DFT results

Ga<sub>5</sub>Al<sub>2</sub>As<sub>7</sub> [Imm2, No. 44], germanium-for-gallium substitution (site 3 of 3), on 1 of 10 sublattice sites by WC (remark: doubtful: it includes the strain energy of another functional's geometry) => substitution energy 1.21 eV
AuSbTe2 [Cmmm], neutral Sb-on-Te antisite, 32-atom cell by r2SCAN => average outward displacement of the defect's nearest neighbors -0.039 Å, largest atomic shift in the host crystal 0.103 Å
ordered Zr<sub>0.75</sub>Ti<sub>0.25</sub>O<sub>2</sub> [P-43m, No. 215] by HSE12 => calculated largest spacing between adjacent energy levels near the Fermi level 5.799 eV, calculated electronic gap between occupied and empty levels 5.799 eV
Ge<sub>3</sub>Si<sub>2</sub>C [P3m1, No. 156], gallium-for-silicon substitution (site 1 of 2), on 1 of 18 sublattice sites by HSE06 (remark: doubtful: it includes the strain energy of another functional's geometry) => substitution energy 0.32 eV